First-principles data

Cs₈CrAs₁₄O₄ in C2 by r²SCAN+rVV10 -> volume 33.1 Å³/atom
Hf₂Ga₂N in P4/nmm by r²SCAN -> magnetic moment 0.00 μB/atom
LiCuIn2Te4 in P2221 by r²SCAN+rVV10 -> volume 31.0 Å³/atom
Ba₂PF in Cmcm by r²SCAN -> formation energy -2.32 eV/atom